DFT results

Task: estimate the RPBE ΔSCF on r2SCAN+rVV10 geometries result for a Cl atom (bonded to 3 W of the surface) of reacted SiH3Cl (split into SiH3 (on W) and Cl (on W)) on W(110) (clean surface) (adsorption density 0.88 nm⁻²) (remark: its lab check passed, but had no case like this; other products may be lower).
Answer: Cl 2p3/2 binding energy (referenced to the Fermi level, calibrated to one measured line) 199.66 eV

Task: estimate the r2SCAN ΔSCF on r2SCAN+rVV10 geometries result for a Cl atom (bonded to Si of the surface; one of 2 alike) of reacted Si2Cl6 (split into Cl4Si2 (on N and Si) and 2 × Cl (on Si)) on bare (0001) β-Si3N4 (adsorption density 0.67 nm⁻²) (remark: its lab check passed, but had no case like this; the surface is metastable, as it has a lower form; other products may be lower).
Answer: EB(Cl 2p3/2) (adsorbate-free surface E_vac = 0, calibrated to one experimental line) 204.83 eV

Task: estimate the r2SCAN ΔSCF on r2SCAN+rVV10 geometries result for a Cl atom (in ClF2; bonded to 2 F, and to O of the surface) of reacted ClF3 (split into ClF2 (on O) and F (on Hf)) on F-terminated monoclinic HfO2(001) (7.6 bridging F/nm²) (adsorption density 0.95 nm⁻²) (remark: its lab check passed, but had no case like this; one of several forms of this termination; the surface is metastable, as it has a lower form; other products may be lower; less sure, as electrons probably drifted into a level that the hole pulls down).
Answer: EB(Cl 2p3/2) (adsorbate-free surface E_vac = 0, calibrated to one experimental line) 210.21 eV